Calculated properties

1. rhombohedral Zr15Ag2Hg2Sb (R-3c), (10-11) surface plane: r2SCAN+rVV10 γ_surf 1.96 J m⁻²
2. triclinic YB3O6 (P-1), (1 1 0) surface plane: r2SCAN+rVV10 γ_surf 0.64 J m⁻²
3. rhombohedral Sr2Pt6Si (R-3m), (0001) surface plane: r²SCAN γ_surf 1.03 J m⁻²
4. hexagonal LaP (P63/mmc), (11-23) surface plane: r²SCAN (remark: may be polar) γ_surf 0.97 J m⁻²
5. monoclinic NiPt3Si4 (Pm), (0 0 1) surface plane, without spin polarization: r²SCAN γ_surf 1.48 J m⁻²
6. La3CBi (Pnma), (103) surface: r²SCAN γ_surf 0.76 J m⁻²
7. orthorhombic ScTiCo2Si2 (Pmn21), (1 1 2) surface plane: r²SCAN γ_surf 2.13 J m⁻²
8. orthorhombic ZrRhAs (Pnma), (0 1 3) surface plane: r²SCAN γ_surf 1.76 J m⁻²
9. Co4GaAl3 (Im-3m), (321) surface: r²SCAN γ_surf 2.45 J m⁻²
10. monoclinic Hg2Zn2TeSe3 (C2), (1 0 0) surface plane: r2SCAN+rVV10 γ_surf 0.41 J m⁻²
11. hexagonal LaNi6Ge4 (P-6m2), (10-10) surface plane, without spin polarization: r²SCAN γ_surf 1.53 J m⁻²
12. NdBO3 (Pnma), (112) surface: r²SCAN γ_surf 0.97 J m⁻²
13. CsLuO2 (I-42d), (301) surface: r²SCAN γ_surf 0.97 J m⁻²
14. monoclinic Cu2SiTeSe2 (Cc), (0 1 0) surface plane: r2SCAN+rVV10 γ_surf 0.55 J m⁻²
15. trigonal CuAl2TaN4 (P-3m1), (0001) surface plane: r²SCAN (remark: may be polar) γ_surf 1.95 J m⁻²
16. cubic La3BiO (Pm-3m), (1 1 1) surface plane: r2SCAN+rVV10 γ_surf 0.99 J m⁻²
17. rhombohedral Ba6Ca6Mg(CO3)13 (R3), (40-41) surface plane: r²SCAN γ_surf 0.72 J m⁻²
18. γ′-Fe3PtN, (3 1 0) surface plane: r²SCAN γ_surf 1.91 J m⁻²
19. tetragonal Tl4TiO4 (I-4), (1 3 0) surface plane: r2SCAN+rVV10 γ_surf 0.28 J m⁻²
20. tetragonal RhIrP (P42/mmc), (1 1 3) surface plane: r²SCAN γ_surf 2.09 J m⁻²
21. RbNi12CuZn9Sb2 (P4/mmm), (001) surface, no spin: r²SCAN γ_surf 0.30 J m⁻²
22. Ba12Zn12PdZrS28 (I4/m), (231) surface: r²SCAN (remark: perhaps lowered by a distortion) γ_surf 0.56 J m⁻²
23. rhombohedral Li12Ge2S5 (R-3m), (01-15) surface plane: r²SCAN γ_surf 0.47 J m⁻²
24. Ba7YF17 (F-43m), (331) surface: r²SCAN γ_surf 0.47 J m⁻²
25. tetragonal Be2GeSiAs4 (I-4), (1 0 1) surface plane: r²SCAN γ_surf 1.01 J m⁻²
26. tetragonal SrLaAlGeO6 (P42/mmc), (1 1 0) surface plane: r²SCAN (remark: may be polar) γ_surf 1.65 J m⁻²
27. cubic Nb2IF4 (Im-3m), (1 1 0) surface plane: r2SCAN+rVV10 γ_surf 0.28 J m⁻²
28. rhombohedral LuAg3Sb2S6 (R3), (11-23) surface plane: r2SCAN+rVV10 γ_surf 0.44 J m⁻²
29. rhombohedral CsLaO2 (R-3m), (0001) surface plane: r2SCAN+rVV10 (remark: may be polar) γ_surf 1.53 J m⁻²
30. trigonal Ba3Si6O12N2 (P-3), (0001) surface plane: r²SCAN γ_surf 0.90 J m⁻²
31. rhombohedral NiSiF6 (R-3), (01-12) surface plane: r2SCAN+U+rVV10 γ_surf 0.65 J m⁻²
32. tetragonal Ta2Ir2AlSb (I-42d), (1 1 0) surface plane: GGA-PBEsol γ_surf 2.38 J m⁻²